Calculated properties

* CdZnMg4S6 in C2/m, pressurized to 5 GPa: DD-RSH-CAM computed min. direct gap 3.305 eV
* CaSrI4 in P2/m, (100) plane strained biaxially by +2%, remaining dimensions unchanged: HISS+SOC computed min. direct gap 4.850 eV
* Zn2Pb3Se2Te3 in R3m, lattice parameters set to Hg3Zn2Se2Te3 values: TM computed min. direct gap 0.664 eV
* Li2NaSb in R3m: HSE06 computed min. direct gap 1.116 eV
* AlCaSbO in P6_3mc: AM05 computed min. direct gap 1.422 eV
* HgCdS2 in P3m1, +1.2% isotropic strain within the (0001) plane: HSE06@PBE computed min. direct gap 1.131 eV
* Ga2InN3 in I-4m2: DD-RSH-CAM (remark: doubtful: the k-mesh, or the interpolation on it, may be too coarse) computed min. direct gap 1.807 eV
* cesium iodide in P6_3/mmc: HSE06 computed min. direct gap 4.814 eV [measured: CsI (CsCl type, Pm-3m): band gap = 6.1 eV (mostly low-temperature values)]
* AlPtTa in F-43m, -3.6% uniaxial deformation along [110]: HSE06 computed min. direct gap 0.667 eV
* SnGe2Si5 in P-42m, +2% uniaxial deformation along [001]: PBEsol (remark: doubtful: the gap is so narrow that the bands may be crossed or inverted) computed min. direct gap 0.103 eV
* BiCuLa2S5 in Ima2: rev-vdW-DF2 computed min. direct gap 1.439 eV
* germanium dioxide in Ima2: HSE06 computed min. direct gap 5.833 eV [measured: GeO2 (rutile, P42/mnm): band gap = 4.68 eV]
* Ga3Y2N5 in Imm2: rev-vdW-DF2 computed min. direct gap 0.935 eV
* TlLiKSb in R3m: HSE06 computed min. direct gap 1.334 eV
* rubidium tantalate in Pm-3m, lattice parameters set to KTaO3 values: HSE06 computed min. direct gap 3.933 eV
* BaFCl in P4/nmm: DD-PBE0 computed min. direct gap 8.190 eV